First-principles data

crystal; method; remark; log10 of the forward rate constant in s⁻¹ (200 °C); log10 of the forward rate constant in s⁻¹ (300 °C); log10 of the forward rate constant in s⁻¹ (400 °C); log10 of the backward rate constant in s⁻¹ (300 °C, per site at unit coverages)
loss of a C atom from CH₂C* to the Ru(0001) surface, leaving CH₂* + C*; harmonic transition-state theory on optB88-vdW//rev-vdW-DF2; the same calculation in rev-vdW-DF2 missed its lab check on barriers; -2.2; 0.5; 2.4; 2.1